First-principles data

At the r2SCAN level, the (0001) surface of Sn2Se3 in R-3 shows an ionization potential of 5.07 eV.
According to r2SCAN, the (100) face of HfS3Sn in P2_1/c has an ionization potential of 5.37 eV.
According to r2SCAN, the (01-11) surface of ThAl4C4 in P-3m1 has an ionization potential of 3.87 eV.
At the r2SCAN level, the (001) face of Li2MgNb4O8 in P2/m shows an ionization potential of 1.45 eV.
According to r²SCAN+rVV10, the (001) surface of CoIrSe3 in P21/c (no spin) has an ionization potential of 4.84 eV.
According to r2SCAN, the (0001) face of KLiLu2O4 in P-3m1 has an ionization potential of 4.37 eV.
At the r2SCAN level, the (110) surface of Li3In2AlTe6 in I-42d shows an ionization potential of 5.89 eV.
At the r2SCAN level, the (10-11) face of HfO6Ta3 in R-3 shows an ionization potential of 4.18 eV.
According to r2SCAN, the (100) surface of Cs2Hf3O6(O2) in P21/m has an ionization potential of 3.09 eV.
According to r2SCAN, the (310) face of O6PbSn2 in Pbcn has an ionization potential of 7.44 eV.
At the r2SCAN level, the (0001) face of Al6O12W in R-3 shows an ionization potential of 5.26 eV.
According to r2SCAN, the (110) surface of Rb2ZnSiTe4 in I-42m has an ionization potential of 3.15 eV.
At the r²SCAN+rVV10 level, the (001) face of CsDySb2Se4Te in Pnma (remark: 4f levels left out) shows an ionization potential of 5.16 eV.
At the r²SCAN+U level, the (010) face of Fe2MoO6 in Pbcn shows an ionization potential of 6.20 eV.
At the r²SCAN+D4 level, the (100) face of AsRhSe in P2_13 shows an ionization potential of 5.13 eV.
At the r2SCAN level, the (100) face of CaFeMgO6Pr in P2_1 (remark: 4f levels left out) shows an ionization potential of 5.84 eV.